According to GLLB-SC, the (11-20) surface of BeZnS2 in Cm (3.6 Å film) has a calculated smallest direct gap of 6.219 eV. At the HSEsol+SOC level, a (100)-oriented BaPZn surface in C2/m (d_slab = 11.4 Å) shows a calculated smallest direct gap of 1.011 eV. At the HSEsol level, YScN2 in I41/amd shows a calculated smallest direct gap of 0.927 eV. According to HSE, a (11-20)-oriented Ba₂BiLi₂Sb surface in P-6m2 (d_slab = 4.9 Å) has a calculated smallest direct gap of 1.060 eV. According to GAM, AsPSr₂Zn in Cmc2₁ has a calculated smallest direct gap of 0.724 eV. According to LDA, a two-dimensional (2D) nanosheet of BiGaSnTe in R3m (layer count 1) (remark: doubtful: the gap is so narrow that the bands may be crossed or inverted) has a calculated smallest direct gap of 0.130 eV. At the r2SCAN+rVV10 level, a sheet of Pt2Se3Te in C2/m (3 layers) (remark: doubtful: the gap is so narrow that the bands may be crossed or inverted) shows a calculated smallest direct gap of 0.192 eV. According to r2SCAN+rVV10, a (010)-oriented AuCl₄K₅ surface in C2/m (d_slab = 6.7 Å) has a calculated smallest direct gap of 3.623 eV. At the r²SCAN level, the (10-10) surface of Ga6SbAs5 in P31m (6.1 Å film) shows a calculated smallest direct gap of 1.386 eV. According to HISS, a sheet of CuC2NH2Br in P-1 (2 layers) has a calculated smallest direct gap of 2.783 eV. According to HSE, CeSiO4 in I41/amd has a calculated smallest direct gap of 3.376 eV. At the HSE06+D3(BJ) level, a (010)-oriented CLaO surface in C2/m (d_slab = 5.9 Å) shows a calculated smallest direct gap of 4.201 eV. At the HSE level, the (010) surface of SrCF in C2/m (4.1 Å film) shows a calculated smallest direct gap of 4.705 eV. At the HSE level, a (100)-oriented KLiS surface in P4/nmm (d_slab = 17.1 Å) shows a calculated smallest direct gap of 3.455 eV. According to GGA-PBEsol, ordered In₀.₂Al₀.₈Sb in I-4m2 has a calculated smallest direct gap of 1.000 eV. According to HISS, a slab model of the (11-20) surface of MgO₆Ti₃ (film thickness ~8 Å, plane indexed on the ordered lattice, C replacing the outermost O atoms) has a calculated smallest direct gap of 1.208 eV.